Ag2Pd5Te (I4mm, #107), neutral Ag_Pd defect (12-fold site), 32 atoms per supercell | DFT (PBEsol) | DOS near EF (about ±0.4 eV) 0.472 states/eV per atom
Zn3Hf2 (Cmcm, #63) | PET-OMAD-S (machine-learned potential) | ΔEf -0.23 eV atom⁻¹
wolframite-type VFeO4, (001) slab, t_film = 7.1 Å | HISS (remark: not the ground state) | EA 5.26 eV
CuNb2CS2 (P3m1, #156), (11-20) slab, t_film = 10.0 Å | DFT (r2SCAN) | calculated band gap Eg 0.00 eV
K3VO4 (I-42m), (100) surface, 5.6 Å film | HISS | EA 0.65 eV
In2Cu2NiRhZr2 (P-4m2, #115), neutral V_Rh defect, 32-atom supercell, referenced to the pure elements | DFT (r2SCAN) | ΔEf 1.58 eV
ScZrP2 (P4/mmm), (110) surface, 10.5 Å film | DFT (r2SCAN) | DOS near EF (about ±0.2 eV) 0.269 states/eV per atom
Ga7Ag (Fm-3m, #225), neutral V_Ag defect, 32-atom supercell, Ga-rich conditions | SOGGA (remark: doubtful: it includes the strain energy of another functional's geometry) | ΔEf 0.29 eV
Hf2Pt3S7Se3, neutral Se vacancy (site 1 of 3) in a sheet, 30-atom cell, from the pure elements | hybrid DFT (HSE06) (remark: doubtful: it includes the strain energy of another functional's geometry) | ΔEf 2.90 eV
chalcopyrite GaAgS2, (110) slab, t_film = 4.0 Å | HSE06@PBE | calculated band gap Eg 3.64 eV; vs measured: bulk GaAgS2 (chalcopyrite, I-42d): band gap 2.64 eV
Y2IrNi (Amm2) | r2SCAN+rVV10 | DOS near EF (about ±0.2 eV) 0.602 states/eV per atom | average vF 4.066 10⁵ m/s
NaBaIrH6 (F-43m), Mn substituting for Ir, 1 in 4 | hybrid DFT (HSE06) (remark: doubtful: the run may have ended in a false, metastable or unconverged electronic or spin state) | calculated max. energy gap near EF 2.741 eV | calculated occupied-unoccupied gap 2.741 eV
Zr2I5Br (Amm2, #38) | rev-vdW-DF2 | ΔEf -1.36 eV atom⁻¹
VNbLu2O8 (I-4m2, #119) | DD-RSH-CAM | optical transition energy (median) 11.42 eV
PdNi4, (110) film, about 9 Å thick ({100} on the underlying cubic axes) | DFT (PBEsol) | DOS near EF (about ±0.2 eV) 1.688 states/eV per atom | spin polarisation near the Fermi level -77.22 % | maximum local spin moment 0.815 Bohr magnetons
BaAl2Ti2O8 (P-3), (10-11) surface, 8.2 Å film | HSEsol+SOC (remark: doubtful: it includes the strain energy of another functional's geometry) | specific surface energy 0.82 J/m^2
PdCoSb2 (P-3m1, #164) | hybrid DFT (HSE06) | calculated band gap Eg 0.00 eV
InSc8S4 (I4/m, #87), (101) slab, t_film = 10.3 Å | PET-OMat-S (machine-learned potential) | specific surface energy 1.13 J/m^2
AuCu (P-3m1), Co substituting for Cu, 1 in 18 | DFT (LDA) | DOS near EF (about ±0.4 eV) 0.396 states/eV per atom | spin polarisation near the Fermi level -22.31 % | maximum local spin moment 1.430 Bohr magnetons
MgZnIn4O8 (R3m), neutral O interstitial, 28-atom cell, from the pure elements | hybrid DFT (HSE06) | ΔEf 1.84 eV
Ba2TaN3 (C2/c), (001) surface, 13.2 Å film | MACE-MPA-0 (machine-learned potential) | specific surface energy 0.60 J/m^2
YLa4Mg3 (P4/mmm, #123) | DFT (PBEsol) | B0 36 GPa
Ga2RhRu2Mn (C2/m, #12) | hybrid DFT (HSE06) (remark: not the ground state) | net magnetic moment μ 0.58 μB/atom
FeSrB (P4/nmm, #129), (100) slab, t_film = 7.4 Å | optB88-vdW | work function 2.52 eV